Calculated properties

DFT-r2SCAN run on Pb₅Si₂C (#35) finished: DOS near EF (about ±0.2 eV) = 0.450 states/eV per atom
r2SCAN+SOC run on TiVCo₂P₂ (#115) finished: DOS near EF (about ±0.2 eV) = 0.486 states/eV per atom, maximum local spin moment = 1.174 μ_B, highest atom-resolved orbital moment mL in absolute value = 0.013 μ_B
optPBE-vdW run on SrCo2Ge2 (I4/mmm), on the lattice of SrRu2Ge2 finished: DOS near EF (about ±0.2 eV) = 0.675 states/eV per atom, degree of spin polarisation around EF = 5.00 %, maximum local spin moment = 0.592 μ_B
DFT-PBEsol run on TiCuZn (P63/mmc) finished: DOS near EF (about ±0.2 eV) = 0.653 states/eV per atom, Drude plasma energy ħω_p averaged over directions = 3.887 eV, intraband plasma energy for polarisation parallel to the basal plane = 3.370 eV, ωp ∥ c = 4.756 eV, orientation-averaged ρλ product = 12.34 10⁻¹⁶ Ω m², in-plane ρλ product = 15.38 10⁻¹⁶ Ω m²
PBEsol+SOC run on LaAgZn₂ (#216), on the lattice of ScAgZn2 finished: DOS near EF (about ±0.2 eV) = 0.280 states/eV per atom, average electron speed at the Fermi level = 5.370 10⁵ m/s
DFT (LDA) run on Ba₂MoZnN (#123) (remark: doubtful: the run may have ended in a false, metastable or unconverged electronic or spin state) finished: DOS near EF (about ±0.2 eV) = 1.060 states/eV per atom, degree of spin polarisation around EF = -14.76 %, maximum local spin moment = 0.445 μ_B
PBEsol+D3(BJ) run on BaIn₂H₂ (#164) finished: DOS near EF (about ±0.2 eV) = 0.044 states/eV per atom
r2SCAN+SOC run on Hf₂ZrN (#71) finished: DOS near EF (about ±0.2 eV) = 0.540 states/eV per atom, average electron speed at the Fermi level = 3.383 10⁵ m/s